First-principles data

Al2PAs (space group R3m) by SevenNet-0+D3(BJ) (machine-learned potential) → shear modulus (Hill average) 32.55 GPa, Young's modulus (Hill average) 86.86 GPa, elastic constant C11 134.6 GPa, elastic constant C12 64.06 GPa, elastic constant C13 59.11 GPa, elastic constant C33 152.5 GPa
Al2GeSiO7 (space group Cm) by DFT (r2SCAN) → mean electron effective mass 0.46 electron masses
Na2Mn2F7 (space group Imm2) by PBE+U → net magnetic moment 0.8 μB per atom
Au3CsO2 (space group P-3m1) by DFT (PBE) → density 7.230 g/cm³, mean distance to the nearest neighbour 2.355 Å, lattice constant a 6.177 Å, mean distance from the Au site to its 2 nearest neighbours 2.042 Å
NbTiSi2 (space group Cmmm), +2.4% biaxial strain in the (001) plane by PBE+SOC → density of states within about 0.2 eV of the Fermi level 0.513 states/eV per atom
Sc2Si2O7 (space group C2/m), on the lattice of Er2Si2O7 by PBE+U → theoretical smallest direct gap 4.027 eV
Pt2FeRe (space group Pmmm), on the lattice of MnFePt2 by DFT (PBEsol) → density of states within about 0.4 eV of the Fermi level 1.153 states/eV per atom, largest spin moment on one atom 2.611 μB
HgY (space group Fm-3m) by WC → formation energy -0.3 eV per atom
half-Heusler NiScSb by CHGNet 0.3.0 (machine-learned potential) → volume 19 Å³ per atom
MgGeN2 (space group I-42d) by DFT (LDA) → formation energy -0.9 eV per atom
Fe2Mn3SiC (space group Cmcm) by DFT (PBE) → volume 10 Å³ per atom
LiOsPb2O6 (space group Fm-3m) by MACE-MPA-0 (machine-learned potential) → volume 13 Å³ per atom